Simulation summary

Q: What does HSEsol give for Y3ScO (No. 221)?
A: The electronic DOS in a window of about ±0.4 eV centered on the Fermi energy is 0.954 states/eV per atom.

Q: What does r2SCAN+SOC give for WTi5C3N3 (No. 99)?
A: The electronic DOS in a window of about ±0.4 eV centered on the Fermi energy is 0.304 states/eV per atom.

Q: What does PBEsol give for Ta4WCr (No. 123)?
A: The electronic DOS in a window of about ±0.4 eV centered on the Fermi energy is 1.017 states/eV per atom.

Q: What does LDA give for Mo6BGe2 (No. 162)?
A: The electronic DOS in a window of about ±0.4 eV centered on the Fermi energy is 0.754 states/eV per atom and the highest zone-center phonon frequency of the computed cell is 722.5 cm-1.